Calculated properties

fluorinated anatase TiO$_{2}$(101) with 5.2 terminal and 5.2 bridging F per nm², etch step *TiF2 + HF(g) → *TiF2-F + H (on 1 O) (HF splitting its H-F bond), supercell cross-section 1.16 nm² / r2SCAN+rVV10 / Ti-F distance at the transition state (a bond that the reaction forms) 2.03 Å / F-H distance at the transition state (a bond that the reaction breaks) 1.10 Å / lower bound on the transition state's imaginary frequency 447 cm-1